First-principles data

Task: estimate the ωB97X-D3(BJ) result for the gas-phase reaction W(OH)2F4 + H2O → W(OH)3F3 + HF.
Answer: W–F bond distance (reacting bond, first reactant) 1.86 Å, Mayer bond order of the reacting W-F bond in the first reactant 1.01, Hirshfeld partial charge on the W atom of the first reactant 0.93 e, H–O bond length (reacting bond, second reactant) 0.96 Å and H–O Mayer bond order in the second reactant (reacting bond) 1.00